compound & space group & method & formation energy referenced to the I-4 phases of CuHg2GaSe4 and CuHg2GaS4 [meV per atom] \\
\hline
CuHg2GaSe2S2 & P1 & r2SCAN+rVV10+SOC & 2.129 \\